First-principles data

r2SCAN+rVV10 predicts that the reaction Zr* + 4 F* + 2 Hhfac(g) → Zr vacancy + ZrF2(hfac)2(g) + 2 HF(g) at a top Zr atom (originally bonded to 6 F) on ZrF4 (β polymorph), (100) surface (periodic surface cell, 1.54 nm² in area) (remark: this method missed its lab check on which materials etch) has a net reaction energy per atom removed of 3.03 eV.
HSE06-D3(BJ)//r2SCAN+rVV10 predicts that the reaction Al* + 3 F* + 3 H(Me2amd)(g) → Al vacancy + Al(Me2amd)3(g) + 3 HF(g) (Me2amd = N,N'-dimethylacetamidinate) at a top Al atom (originally bonded to 3 O and 3 F) on fluorinated α-phase Al2O3(0001) with 15.3 F per square nanometre (periodic surface cell, 1.37 nm² in area) (remark: r2SCAN+rVV10 missed its lab check on which materials etch) has a net reaction energy per atom removed of 5.33 eV.
RPBE//r2SCAN+rVV10 gives the etch reaction AlF3(s) + 2 CO(g) → AlF3(CO)2(g) of periodic bulk crystal of AlF3 (space group R-3c) (remark: only r2SCAN+rVV10 has a lab check's verdict) a net reaction energy per atom removed of 1.10 eV.
HSE06-D3(BJ)//r2SCAN+rVV10 predicts that the reaction Hf* + 4 F* + 4 Al(CH3)3(g) → Hf vacancy + Hf(CH3)4(g) + 4 AlF(CH3)2(g) at a top Hf atom (originally bonded to 5 F and 1 O) on amorphous HfO2 film surface carrying 6.7 fluorine atoms per nm² (periodic surface cell, 1.19 nm² in area) (remark: r2SCAN+rVV10 missed its lab check on which materials etch; one patch of a glass that a learned potential made; the surface is metastable, as it has a lower form) has a net reaction energy per atom removed of 5.17 eV.
rev-vdW-DF2//r2SCAN+rVV10 gives the etch reaction ZnF2(s) + PMe3(g) → ZnF2(PMe3)(g) of bulk ZnF2 (space group P42/mnm) (remark: only r2SCAN+rVV10 has a lab check's verdict) a net reaction energy per atom removed of 1.23 eV.
r2SCAN+rVV10 predicts that the etch reaction 1/2 In2O3(s) + 3 CH3SH(g) → In(SCH3)3(g) + 1.5 H2O(g) of periodic bulk crystal of In2O3 (space group Ia-3) has a net reaction energy per atom removed of 0.80 eV.
RPBE//r2SCAN+rVV10 predicts that the reaction Sc* + 3 F* + 2 CH3OH(g) → Sc vacancy + ScF(OCH3)2(g) + 2 HF(g) at a top Sc atom (originally bonded to 5 F) on ScF3(100) at its fivefold site (periodic surface cell, 1.62 nm² in area) (remark: r2SCAN+rVV10 missed its lab check on which materials etch; the vacancy's form may be peculiar to r2SCAN+rVV10) has a net reaction energy per atom removed of 5.73 eV.
rev-vdW-DF2//r2SCAN+rVV10 gives the reaction Zn* + 2 F* + 2 Hdmae(g) → Zn vacancy + Zn(dmae)2(g) + 2 HF(g) (dmae = 2-dimethylaminoethoxide) at a top Zn atom (originally bonded to 4 F and 1 O) on fluorinated wurtzite ZnO(10-10), with 11.9 F per nm² (1.34 nm² cell) (remark: r2SCAN+rVV10 missed its lab check on which materials etch; the surface is metastable, as it has a lower form) a net reaction energy per atom removed of 1.96 eV.
r2SCAN+rVV10 predicts that the reaction Hf* + 4 F* + 2 SiBr4(g) → HfF2Br2(g) + 2 SiFBr3(g) at the added Hf atom (originally bonded to 6 F) on HfF4(100) with one added HfF4 unit (periodic surface cell, 1.52 nm² in area) (remark: this method missed its lab check on which materials etch) has a net reaction energy per atom removed of 1.38 eV.
rev-vdW-DF2//r2SCAN+rVV10 gives the reaction Ga* + 3 F* + 3 Sn(acac)2(g) → Ga vacancy + Ga(acac)3(g) + 3 SnF(acac)(g) at a top Ga atom (originally bonded to 5 F) on amorphous GaF3 (1.39 nm² cell) (remark: r2SCAN+rVV10 missed its lab check on which materials etch; one site of one small amorphous model) a net reaction energy per atom removed of 0.77 eV.
RPBE//r2SCAN+rVV10 gives the etch reaction YF3(s) + 3 C2H6(g) → Y(C2H5)3(g) + 3 HF(g) of periodic bulk crystal of YF3 (space group Pnma) (remark: only r2SCAN+rVV10 has a lab check's verdict) a net reaction energy per atom removed of 10.89 eV.
rev-vdW-DF2//r2SCAN+rVV10 predicts that the etch reaction MgO(s) + 2 Hacnac(g) → Mg(acnac)2(g) + H2O(g) (acnac = 4-iminopent-2-en-2-olate) of periodic bulk crystal of MgO (space group Fm-3m) (remark: only r2SCAN+rVV10 has a lab check's verdict) has a net reaction energy per atom removed of 0.83 eV.